Task: estimate the r2SCAN+SOC result for the point defect Sn_{Pb} (6-fold site) in Pd3Pb2Se2 (space group R-3m, No. 166) (1 of 8 replaced).
Answer: substitution energy E_sub 0.07 eV

Task: estimate the OFR2 result for the point defect Re_{W} in W (1 of 32 replaced).
Answer: substitution energy E_sub 0.19 eV

Task: estimate the PBEsol result for the point defect Y_{Sr} (3-fold site) in Sr5Bi3 (space group P63/mcm, No. 193) (1 of 20 replaced).
Answer: substitution energy E_sub 0.64 eV

Q: What does r2SCAN give for Te substituting for Se in La3BiSe2 (space group P-3m1) (1 in 8)?
A: The substitution energy E_sub is 0.85 eV.

Q: What does PBEsol give for Pt substituting for Ir (next to 12 Ir) in RuIr7 (space group Fm-3m) (1 in 28)?
A: The substitution energy E_sub is 0.22 eV.

Q: What does r2SCAN give for the point defect Hf_{Pb} in rock-salt PbSe (space group Fm-3m, No. 225) (1 of 16 replaced) (remark: doubtful)?
A: The substitution energy E_sub is -0.20 eV.

Task: estimate the HSE06 result for vanadium replacing Ta in a sheet of Ta2CS2 (1 of 14 replaced).
Answer: substitution energy E_sub 0.67 eV

Task: estimate the PET-OMat-S (machine-learned potential) result for the point defect Fe_{Ni} in NiSi (space group Pmmn, No. 59) (1 of 16 replaced).
Answer: substitution energy E_sub 0.24 eV

Task: estimate the PET-OMat-S (machine-learned potential) result for In substituting for Ga in Mg2Rh5GaB2 (space group P4/mbm) (1 in 4).
Answer: substitution energy E_sub 1.08 eV

Q: What does PET-OMat-S (machine-learned potential) give for the point defect Ir_{Ta} in M-type GdTaO4 (space group C2/c, No. 15) (1 of 4 replaced)?
A: The substitution energy E_sub is 9.03 eV.

Q: What does r2SCAN give for the point defect Co_{B} in Tl3BS3 (space group P21/m, No. 11) (1 of 4 replaced) (remark: doubtful: it includes the strain energy of another functional's geometry)?
A: The substitution energy E_sub is 1.41 eV.

Q: What does r2SCAN+SOC give for B substituting for C (next to 3 Ta and 3 V) in TaNbVC2 (space group R3m) (1 in 14) (remark: doubtful: it includes the strain energy of another functional's geometry)?
A: The substitution energy E_sub is 0.12 eV.

Q: What does MS-PBEl give for In substituting for Mg (site 1 of 2) in Mg2PbMnO6 (space group R3) (1 in 8) (remark: doubtful: it includes the strain energy of another functional's geometry)?
A: The substitution energy E_sub is 2.78 eV.

Q: What does LDA give for the point defect Ge_{Sb} (site 3 of 4) in Na3InSb2 (space group P21/c, No. 14) (1 of 16 replaced) (remark: doubtful: it includes the strain energy of another functional's geometry)?
A: The substitution energy E_sub is 1.09 eV.

Task: estimate the WC result for Si substituting for Ga in GaGeO3 (space group P-31m) (1 in 6) (remark: doubtful: it includes the strain energy of another functional's geometry).
Answer: substitution energy E_sub -0.60 eV

Q: What does PBEsol give for the point defect Mg_{Zn} in Sr3ZnN (space group R-3m, No. 166) (1 of 7 replaced)?
A: The substitution energy E_sub is 0.09 eV.

Task: estimate the MACE-MPA-0 (machine-learned potential) result for Pt substituting for Pd (site 1 of 3) in Ca6Pd5 (space group C2/m) (1 in 15).
Answer: substitution energy E_sub -0.57 eV

Q: What does PBEsol give for K substituting for Ba (8-fold site) in Ba4IrO6 (space group R-3c) (1 in 16)?
A: The substitution energy E_sub is 2.51 eV.

Task: estimate the N12 result for the point defect Pb_{Ge} in LaIr2GeP (space group Cmme, No. 67) (1 of 6 replaced) (remark: doubtful: it includes the strain energy of another functional's geometry).
Answer: substitution energy E_sub 2.22 eV

Task: estimate the PBEsol result for the point defect Sr_{Ba} (12-fold site) in Ba4As (space group R-3m, No. 166) (1 of 28 replaced).
Answer: substitution energy E_sub -0.05 eV

Q: What does MACE-MPA-0 (machine-learned potential) give for Cr substituting for Fe (site 1 of 3) in Fe3Co5 (space group P4mm) (1 in 12)?
A: The substitution energy E_sub is 0.78 eV.

Task: estimate the PBEsol result for In substituting for Si (3-fold site) in Yb3Si5 (space group P31m) (1 in 15).
Answer: substitution energy E_sub 1.23 eV

Q: What does optPBE-vdW give for the point defect Cd_{In} (site 5 of 6) in ordered In0.75Al0.25P0.625Sb0.375 (space group Pm, No. 6) (1 of 12 replaced)?
A: The substitution energy E_sub is 0.18 eV.

Task: estimate the r2SCAN result for the point defect Ga_{Ge} (next to 5 Ge, 2 Ta and 3 W) in Ta2WGe6 (space group C222, No. 21) (1 of 24 replaced).
Answer: substitution energy E_sub -0.51 eV

Task: estimate the PBEsol result for the point defect Ge_{Ga} in ordered Sc0.75Ga0.25N (space group C2/m, No. 12) (1 of 4 replaced).
Answer: substitution energy E_sub 1.10 eV

Q: What does r2SCAN give for the point defect Mn_{Ni} in Sc3Ru2Ni (space group P4/mmm, No. 123) (1 of 4 replaced)?
A: The substitution energy E_sub is 0.82 eV.

Q: What does r2SCAN+rVV10 give for the point defect Ge_{C} in RbCrC2O6 (space group R-3, No. 148) (1 of 8 replaced)?
A: The substitution energy E_sub is 0.93 eV.

Task: estimate the PET-OMat-S (machine-learned potential) result for the point defect Fe_{Pd} in CsCl-type PdIn (1 of 16 replaced).
Answer: substitution energy E_sub 1.65 eV

Q: What does r2SCAN+SOC give for the point defect Sc_{Y} in Y2Cu6Al (space group P-3m1, No. 164) (1 of 6 replaced)?
A: The substitution energy E_sub is 0.13 eV.

Task: estimate the HSE06 result for the point defect Be_{Al} (site 3 of 4) in ordered AlP0.25As0.75 (space group Pmn21, No. 31) (1 of 16 replaced) (remark: doubtful: it includes the strain energy of another functional's geometry).
Answer: substitution energy E_sub 1.97 eV

Q: What does PET-MAD-S 1.6 (machine-learned potential) give for the point defect Te_{S} (next to 2 La and 4 Y) in La3Y5S8 (space group R-3m, No. 166) (1 of 16 replaced)?
A: The substitution energy E_sub is 1.80 eV.

Task: estimate the r2SCAN result for Cd substituting for Al in InGa2AlP4 (space group I-4) (1 in 4).
Answer: substitution energy E_sub 2.03 eV